{"formula": "NiB3", "sg": "No. 69", "xc": "DFT (r2SCAN)", "enthalpy of formation [eV atom⁻¹]": 0.10}
{"formula": "Fe3V2O8", "sg": "Cmc21", "xc": "hybrid DFT (HSE06)", "enthalpy of formation [eV atom⁻¹]": -2.12}
{"formula": "RuPoBr6", "sg": "No. 2", "xc": "r2SCAN+rVV10", "enthalpy of formation [eV atom⁻¹]": -0.37}
{"formula": "Fe2Co3In", "sg": "P-3m1", "xc": "DFT (r2SCAN)", "enthalpy of formation [eV atom⁻¹]": -0.05}